AlAs2TlZr [P-4m2], lattice fixed to that of TiTlAlAs2 by PBEsol → mean nearest-neighbour (NN) spacing 2.711 Å, avg. NN distance at the Zr site (8 neighbors) 2.717 Å
GaAl2B3N6 [P3m1], +4.5% shear strain between [11-20] and [1-100] by r2SCAN → mean nearest-neighbour (NN) spacing 1.644 Å, shortest Al–neighbor distance in the first coordination shell 1.797 Å, longest Al bond length in the first coordination shell 1.877 Å
alpha-Pt2Si, (110) biaxial strain, ε∥ = +2.4%, ε⊥ = 0 by PBE → mean nearest-neighbour (NN) spacing 2.532 Å, shortest Si–neighbor distance in the first coordination shell 2.532 Å, longest Si bond length in the first coordination shell 2.532 Å
ordered Hf0.5Zr0.5O2 [P2_1], (010) biaxial strain, ε∥ = +3.6%, ε⊥ = 0 by PBEsol → mean nearest-neighbour (NN) spacing 2.087 Å, shortest O–neighbor distance in the first coordination shell 2.049 Å, longest O bond length in the first coordination shell 2.373 Å
NbRh [Pmma], +2% uniaxial deformation along [010], cell otherwise fixed by r2SCAN → mean nearest-neighbour (NN) spacing 2.753 Å, shortest Nb–neighbor distance in the first coordination shell 2.753 Å, longest Nb bond length in the first coordination shell 3.018 Å
NaSb [P4/mmm], (001) biaxial strain, ε∥ = +2%, ε⊥ = 0 by PBEsol → mean nearest-neighbour (NN) spacing 3.302 Å, shortest Sb–neighbor distance in the first coordination shell 3.302 Å, longest Sb bond length in the first coordination shell 3.351 Å
t-O2Zr, (110) biaxial strain, ε∥ = +1.5%, ε⊥ = 0 by PBE → mean nearest-neighbour (NN) spacing 2.081 Å, shortest O–neighbor distance in the first coordination shell 2.081 Å, longest O bond length in the first coordination shell 2.081 Å
PbS, nanosheet, lattice fixed to that of SnS by PBE → mean nearest-neighbour (NN) spacing 2.700 Å, separation of the outermost nuclei along the surface normal 2.856 Å, avg. NN distance at the Pb site (3 neighbors) 2.880 Å